Simulation summary

Compound	System	Functional	Remark	Isotropic ¹¹B hyperfine coupling constant [MHz]	¹¹B anisotropic hyperfine constant b (A∥ = a + 2b) [MHz]
hexagonal BN	point defect N(B), at the measured lattice, charge +1, spin 1/2, about D3h symmetry, nucleus: B with 3 N at 1.42 to 1.48 Å, 2.5 Å from the atom with the most spin, mean of 6 alike	HSE06 hybrid DFT	in a test radical the isotropic part was over 25% off the all-electron value	-3.62	0.80